Computed values

With r2SCAN meta-GGA, we obtain for the (40-1) surface of Zn3LiCsO4 (Cm, No. 8) (remark: may be polar) a surface energy of 0.5 J/m².
With r2SCAN meta-GGA, we obtain for the (010) surface of Zn5Pd5Y2 (Pmmm, No. 47) a surface energy of 1.3 J/m².
With r2SCAN meta-GGA, we obtain for the (211) surface of TiNi6Ge (Fm-3m) (no spin) a surface energy of 2.4 J/m².
With r2SCAN+rVV10, we obtain for the (110) surface of Ga4GeSb2S (I-42m, No. 121) a surface energy of 0.7 J/m².
Calculations on the (131) surface of Zr2Se3 (C2/m, No. 12) with r2SCAN meta-GGA yield a surface energy of 0.6 J/m².
Calculations on the (113) surface of Zn2Mg6La (P4/mmm, No. 123) with r2SCAN meta-GGA (remark: perhaps lowered by a distortion) yield a surface energy of 0.9 J/m².
Calculations on the (110) surface of Ga3PdY (Pm-3m, No. 221) with r2SCAN+rVV10 yield a surface energy of 1.3 J/m².
Calculations on the (0001) surface of NiTa2Se4 (P-3m1, No. 164) with r2SCAN+rVV10 yield a surface energy of 0.2 J/m².
With DFT (PBEsol), we obtain for the (101) surface of Sc5S7 (C2/m) a surface energy of 0.7 J/m².
Calculations on the (110) surface of GaNaCl4 (P2_12_12_1, No. 19) with r2SCAN+rVV10 (remark: perhaps lowered by a distortion) yield a surface energy of 0.2 J/m².
With r2SCAN meta-GGA, we obtain for the (101) surface of TiVC (I-42d) a surface energy of 2.7 J/m².
With r2SCAN meta-GGA, we obtain for the (021) surface of V5Si4 (Pnma, No. 62) a surface energy of 2.1 J/m².
With r2SCAN+rVV10, we obtain for the (010) surface of Ti2ZrO (Cmmm, No. 65) a surface energy of 2.6 J/m².
With r2SCAN meta-GGA, we obtain for the (10-11) surface of LuRbSe2 (R-3m, No. 166) a surface energy of 0.5 J/m².
With r2SCAN+rVV10, we obtain for the (10-2) surface of CuRbTe3 (P2_1/c, No. 14) a surface energy of 0.2 J/m².
With r2SCAN meta-GGA, we obtain for the (101) surface of AlFe (P4/mmm, No. 123) a surface energy of 1.8 J/m².